{"compound": "aminated m-HfO2(001) with 3.8 bridging NH2/nm² and 3.8 bridging OH/nm²", "system": "surface Hf atom (bonded to 5 O and N, and to F of the adsorbate; 1.2 Å below the adsorbate-free surface's top heavy atom) beside reacted HF (split into F (on Hf) and H (on N)), adsorbed at an areal density of 0.95/nm²", "method": "r2SCAN ΔSCF on r2SCAN+rVV10 geometries", "remark": "its lab check passed, but had no case like this; the surface is metastable, as it has a lower form; other products may be lower; less sure for a transition metal in a compound", "core-level Hf 4f7/2 binding-energy shift (relative to the substrate's own line) [eV]": 0.08, "initial-state part of the Hf 4f7/2 shift (relative to the substrate's own line) [eV]": -0.15, "final-state (screening) part of the Hf 4f7/2 shift (relative to the substrate's own line) [eV]": 0.23}